Compound	Symmetry	Case	observed	Theory	Result
AlSc3YN5	R3m	-	-	DFT-PBE	lowest zone-centre optic mode frequency (negative when imaginary) 109.0 cm^-1
NaKP2O6	R3	-	-	SevenNet-0 (machine-learned potential)	lowest zone-centre optic mode frequency (negative when imaginary) 158.1 cm^-1
rutile TiO2	P42/mnm	+3.6% shear strain between [110] and [001]	-	rigid-ion Morse (force field)	lowest zone-centre optic mode frequency (negative when imaginary) 224.2 cm^-1
ZnCuS2	P3m1	+3% biaxial strain in the (0001) plane	-	DFT-PBEsol	lowest zone-centre optic mode frequency (negative when imaginary) 67.29 cm^-1
w-AlN	-	-1% biaxial strain in the (0001) plane	unstrained AlN (P63mc): electronic permittivity = 4.6	DFT-PBEsol	lowest zone-centre optic mode frequency (negative when imaginary) 231.2 cm^-1; average electronic part of the relative permittivity 4.542
ZnSe	P63mc	on the lattice of ZnS	-	DFT-PBE	lowest zone-centre optic mode frequency (negative when imaginary) 27.80 cm^-1
TiSnPb2O6	P4/mmm	-	-	DFT-PBE	lowest zone-centre optic mode frequency (negative when imaginary) -212.2 cm^-1
Cu2NiPt	C2/m	-	-	SevenNet-0 (machine-learned potential)	lowest zone-centre optic mode frequency (negative when imaginary) 96.17 cm^-1
TiSi5C6	P3m1	-	-	DFT-PBE	lowest zone-centre optic mode frequency (negative when imaginary) 89.90 cm^-1
BiMgLi2	P4/mmm	-	-	PBE+D3(BJ)	lowest zone-centre optic mode frequency (negative when imaginary) 123.0 cm^-1
Hf3N4	Fd-3m	-	-	DFT-PBE	lowest zone-centre optic mode frequency (negative when imaginary) 63.19 cm^-1
TaGaCa2O6	I4/m	-	-	SevenNet-l3i5+D3(BJ) (machine-learned potential)	lowest zone-centre optic mode frequency (negative when imaginary) -132.9 cm^-1